First-principles data

zinc-blende BP (F-43m), interstitial N, charge -1 by r²SCAN + T-matrix (remark: not checked against measurements; rough, as an atom is too loosely held to be harmonic) → first (lowest) phonon-scattering resonance frequency, from phase shifts, whether sharp or broad 2.1 THz